Sc3N (R-3c) by DFT-LDA → electronic density of states near the Fermi level (within about 0.2 eV) 1.373 states/eV per atom
Hg8 S3 Se1 Te4 (P3m1, trigonal) by DFT (PBEsol) → lowest ω_opt(Γ) (< 0 if imaginary) 11.37 1/cm
Ge2 Ir1 Ni2 Pd1 (P4mm, tetragonal) by r2SCAN+rVV10 → electronic density of states near the Fermi level (within about 0.2 eV) 0.398 states/eV per atom
Al1 Ga3 N1 Sb3 (Cm, monoclinic) by r2SCAN meta-GGA (remark: without LO-TO splitting) → highest phonon wavenumber at q = 0 (without LO–TO splitting) 641 1/cm
Al2 As5 B1 Ga1 In1 (Cm, monoclinic), +3% biaxial strain in the (001) plane, other dimensions held by HSE06 hybrid DFT (remark: without LO-TO splitting) → highest phonon wavenumber at q = 0 (without LO–TO splitting) 575 1/cm
Mo1 V1 W2 (Fm3̄m, cubic) by DFT (PBEsol) → ΔHf -0.08 eV atom⁻¹
Mo1 Nb4 W1 (P3̄m1, trigonal) by MACE-MPA-0 (machine-learned potential) (remark: without LO-TO splitting) → highest phonon wavenumber at q = 0 (without LO–TO splitting) 235 1/cm
MgZnAl (F-43m) by AM05 → electronic density of states near the Fermi level (within about 0.2 eV) 0.342 states/eV per atom, ⟨vF⟩ 10.11 10⁵ m/s